Task: estimate the rev-vdW-DF2//r2SCAN+rVV10 result for Cr(CO)6 on an amorphous SiO2 film surface with [OH] = 4.1 nm⁻² (undissociated, 0.69 molecules/nm²) (remark: the same calculation in r2SCAN+rVV10 missed its lab check; one small patch, and a learned potential made the glass; the surface is metastable, as it has a lower form).
Answer: energy of adsorption, negative when adsorption is favorable -0.62 eV

Task: estimate the r2SCAN result for Sc at the Σ11 (113)[1-10] symmetric tilt grain boundary in fcc Ir (substituting for Ir, 8.16 solute atoms per nm²).
Answer: minimum Sc–Sc separation 2.72 Å, d_min(Sc-Ir) 2.80 Å, net Bader charge of the Sc solute atom 1.56 e and extra boundary-normal displacement of the grains compared with the clean boundary (positive = expansion) 0.20 Å

Q: What does r2SCAN give for the Zr vacancy on Si-terminated C49 ZrSi2(130) (bulk-truncated surface, most stable termination) (remark: this method missed its lab check on pure metals' adatoms; its lowest form is Si vacancy plus Zr vacancy plus Si adatom; a lower path may exist; a lower form of the defect may exist; this ideal face wouldn't be stable in equilibrium)?
A: The E_m∥, migration barrier in the [001] direction is 2.62 eV, the effective diffusion barrier along [001], formation energy plus migration barrier, stoichiometric crystal at 300 °C is 2.96 eV and the E_TS − E(lowest metastable state) on the migration path along [001] is 2.53 eV.

Q: What does PBE0-D3(BJ)//ωB97X-D3(BJ) give for the gas-phase dissociative ionization e⁻ + BCpCl2 → BCpCl⁺ + Cl + 2 e⁻ (remark: not checked against measurements)?
A: The thermochemical threshold at 0 K is 9.83 eV.

Q: What does r2SCAN give for Fe_Ga at a c-type screw threading dislocation in hexagonal GaN (gallium(III) nitride) in P63mc, hexagonal (Burgers vector b = [0001], ξ ∥ [0001], most stable core structure found, defect spacing of 10.4 Å along the dislocation line) (remark: an electronic state is unsure)?
A: The d_min(Fe–X) in bulk, X = any neighboring atom, charge state 0 is 1.97 Å, the Löwdin charge of Fe in the bulk, charge state 0 is 1.57 e, the Hirshfeld-projected atomic moment of iron in the bulk for defect charge 0 is 3.91 μ_B and the relaxation volume Ω_rel in the bulk for charge state 0 is 0.9 Å³.

Q: What does rev-vdW-DF2 give for Ca adatom on free-standing 1L 1H-TaS2 with one V_Ta point defect (remark: not checked against measurements; leaving the opening costs more)?
A: The E_b for penetration through the sheet, from the most stable site is 1.07 eV.

Q: What does r2SCAN give for La-substituted polar orthorhombic Hf0.5Zr0.5O2 with La on 6.25% of cation sites and 1.56% of the O sites vacant to compensate it (σ = 0, Hf15Zr15La2O63 SQS (one configuration), monodomain, direction 1 = longest axis, direction 3 = +P defined from the fluorite structure) (remark: not checked against measurements)?
A: The piezo coefficient d33 is -1.9 pm/V, the piezo coefficient d31 is -3.9 pm/V, the piezo coefficient d32 is -2.8 pm/V, the piezo coefficient d15 is -5.1 pm/V, the piezo coefficient d24 is 7.1 pm/V and the effective thin-film piezoelectric constant d33,f, clamped in plane, along c is -3.90 pm/V.

Q: What does harmonic transition-state theory on rev-vdW-DF2 give for the reaction CoCp(CO)2* → Co(cyclo[CCHCHCHCH])(CO)2* + H* on Co(0001) (remark: this method missed its lab check on barriers; a lower path, on which other bonds change too, may exist)?
A: The lg(k_fwd/s⁻¹) at 200 °C is 6.0, the lg(k_fwd/s⁻¹) at 300 °C is 7.2, the lg(k_fwd/s⁻¹) at 400 °C is 8.2, the log10(k_rev/s⁻¹) at 300 °C, per site at unit coverages is 4.8 and the log10 of the reactive uptake coefficient per gas-surface collision at T = 300 °C is 0.0.

Task: estimate the PBEsol result for Cu_4 on Mo(110)-(2×1)-O (0.5 ML, threefold hollow sites) (lowest total energy among the structures sampled, no cluster-surface reaction) (remark: the same calculation in r2SCAN+rVV10 missed its lab check; a larger cell may hold a lower, longer shape; rests on an intact structure that is metastable against reacting with the surface).
Answer: energy required to break up into separate 2- and 2-atom clusters on the surface 0.22 eV

Q: What does ωB97M-V//ωB97X-D3(BJ) give for the gas-phase oxidative addition Pt(CH3)2(cod) + CH4 → PtH(CH3)3(cod) (cod: 1,5-cyclooctadiene)?
A: The transmission coefficient κ (Eckart tunneling, highest TS, 100 °C) is 1.8, the transmission coefficient κ (Eckart tunneling, highest TS, 200 °C) is 1.4, the transmission coefficient κ (Eckart tunneling, highest TS, 300 °C) is 1.3 and the transmission coefficient κ (Eckart tunneling, highest TS, 400 °C) is 1.2.

Task: estimate the HSE06 + one-dimensional multiphonon theory result for Ir_i in 4H-silicon carbide in P63mc, hexagonal (N↑ − N↓ equivalent to 1 μB at q = 0 and 0 μB at q = -1) (remark: such values missed their lab check badly, and real capture can be far faster).
Answer: direct NMP electron capture cross section, 300 K, charge state 0 2.4e-17 cm², direct NMP electron capture cross section, 150 K, charge state 0 1.7e-17 cm², direct NMP electron capture cross section, 450 K, charge state 0 3.7e-17 cm², C_n (300 K, direct multiphonon capture, defect charge q = 0 before capture) 4.7e-10 cm³/s and E_σ for electron capture near 300 K, initial charge state q = 0 0.02 eV

Q: What does PBEsol give for a (41-53) twin boundary in hcp ruthenium (remark: the same calculation in r2SCAN missed its lab check)?
A: The γ_GB is 2.346 J m⁻².

Task: estimate the r2SCAN+rVV10 result for ferroelectric t-BaTiO3(001) (P4mm) between (001)-oriented platinum plates with no voltage across them (17 cation planes thick, ending in BaO, at -1% biaxial strain, fcc Pt strained to fit the film, abrupt single-domain model, at the interface that the polarization points away from) (remark: not checked against measurements).
Answer: 2D density of O(film)···Pt(electrode) close contacts 6.5 per nm², closest O(film)···Pt(electrode) contact 2.08 Å, mean contact distance d(O_film–Pt_electrode) 2.08 Å, 2D density of Ba(film)···Pt(electrode) close contacts 32.4 per nm², closest Ba(film)···Pt(electrode) contact 2.92 Å and mean contact distance d(Ba_film–Pt_electrode) 3.56 Å

Task: estimate the LAK on r2SCAN geometries result for an O atom (bonded to 1 Ga and 2 Zn; 3.11 Å from the defect) at an O vacancy (charge +2; the missing O was bonded to 2 Ga and 1 Zn; nearest metals Zn at 2.2 Å, Ga at 2.3 Å, Ga at 2.6 Å, Zn at 3.3 Å and Zn at 3.5 Å) in non-crystalline In–Ga–Zn oxide with [In]:[Ga]:[Zn] = 1:2:1 (remark: such values missed their lab check; a learned potential made the glass).
Answer: oxygen-17 quadrupolar coupling C_Q 3.66 MHz

Task: estimate the HSE06 on r2SCAN geometries result for an In atom (bonded to 5 O; 3.79 Å from the defect) at interstitial H (charge -1; as H on metal; nearest metals In at 1.7 Å, In at 3.0 Å, Ga at 3.2 Å, In at 3.3 Å and Zn at 3.6 Å) in low-density non-crystalline InGaZnO4 (mass density 4.75 g/cm³) (remark: such values missed their lab check, which had only other elements; a learned potential made the glass; usually not the lowest form at this charge).
Answer: quadrupole coupling constant C_Q of ¹¹⁵In 73 MHz

Task: estimate the RPBE//r2SCAN+rVV10 result for the reaction Al* + 3 F* + 2 Si(CH3)3(OCH3)(g) → Al vacancy + AlF(OCH3)2(g) + 2 SiF(CH3)3(g) at a top Al atom (originally bonded to 3 O and 3 F) on fluorinated α-phase Al2O3(0001) with 15.3 F per square nanometre (A = 1.37 nm² per surface cell) (remark: r2SCAN+rVV10 missed its lab check on which materials etch).
Answer: total reaction energy per atom removed 2.29 eV

Q: What does r2SCAN-D4//ωB97X-D3(BJ) give for the vapor-phase oxidative addition (OA) step Rh(CH2CHCH2)(CO)2 + H2 → RhH2(CH2CHCH2)(CO)2 (remark: the same calculation in ωB97M-V missed its lab check on transition metals' reaction enthalpies; a species has a lower, rearranged form)?
A: The ΔH_rxn at 298 K is 24.0 kJ/mol.

Q: What does TASK give for H interstitial near the interfaces of HfO2 on SiO2 on Si(110) (1.7 Å into the amorphous SiO2 from interface 4, the lower (110) face of Si against SiO2, bonded to 1 O at charge +1, bonded to 2 Hf at charge -1) (remark: one site in one model; one charge is only metastable; the H stays a proton, with its electrons on the stack's own atoms; a charge may be bound only by the small cell; the same calculation in HSE06 missed its lab check)?
A: The Fermi energy relative to the Si VBM at which charge states +1 and 0 are equally stable is 1.35 eV.

Q: What does r2SCAN+rVV10 give for tetrakis(dimethylamido)zirconium adsorbed on a full inhibitor layer of bis(dimethylamino)dimethylsilane (bound by SiMe2(NMe2)2 + H* → SiC4H12N* + C2H7N; 2.3 per nm²), less one molecule per cell, on hydroxylated m-ZrO2(-111) slab carrying 4.5 bridging OH per nm² (slab cell with a surface area of 1.33 nm²)?
A: The d(N_ads–Zr_surf), shortest is 2.45 Å, the d(Zr_ads–O_surf), shortest is 2.31 Å, the precursor Zr height relative to the top of the undisturbed layer (highest heavy atom) is -0.8 Å and the net molecular charge in the adsorbed state (Bader partitioning) is 0.06 e.

Task: estimate the ωB97M-V//ωB97X-D3(BJ) result for the gas-phase dissociation InHEt⁺ → InEt⁺ + H (remark: not checked against measurements).
Answer: dissociation energy D_0 2.31 eV

Q: What does r2SCAN+rVV10//rev-vdW-DF2 give for the reaction AlCpCl2* → AlCl2* + (Cp)* on Al/Sc-terminated Al3Sc(111) (remark: this method puts whole depositions too far uphill)?
A: The energy of reaction with all species adsorbed separately is -0.68 eV.

Task: estimate the rev-vdW-DF2 result for multilayer MoS2 with 4 layers ordered AbA, BcB, AbA, BaB from the bottom up (registry given bottom first, anions in caps) (remark: not checked against measurements).
Answer: atom-averaged electrostatic potential of layer 2 minus that of layer 1 (counting from the bottom) -51.2 mV, atom-averaged electrostatic potential of layer 3 minus that of layer 2 (counting from the bottom) 60.0 mV and atom-averaged electrostatic potential of layer 4 minus that of layer 3 (counting from the bottom) -9.0 mV

Task: estimate the ωB97M-V//PBE0-D3(BJ) result for the gas-phase reaction CrO2(OH)2 → CrO2(OH) + OH (remark: not checked against measurements; unsure, as CCSD(T) disagrees).
Answer: BDE at 298 K 312.0 kJ/mol, reaction Gibbs free energy at 298 K and 1 bar 260 kJ/mol, reaction Gibbs free energy at 500 K and 1 bar 225 kJ/mol and reaction Gibbs free energy at 700 K and 1 bar 192 kJ/mol

Task: estimate the PBEsol ΔSCF on HSE06 geometries result for a Hf atom (bonded to 6 O at 1.92 to 2.39 Å; 0.7 Å into the amorphous HfO2 from the interface) in a stack of amorphous HfO2 on amorphous SiO2 (model 2) (remark: atoms' shifts narrowly missed their lab check; one small model of the interface; the frozen core made Hf's shifts 21% too large in test molecules).
Answer: E_B − ⟨E_B⟩ for Hf 4f (average taken inside the amorphous HfO2) 0.07 eV, initial-state Hf 4f CLS (vs. a-HfO2 interior average) -0.19 eV and final-state term of ΔE_B(Hf 4f) relative to the mean line inside the a-HfO2 0.26 eV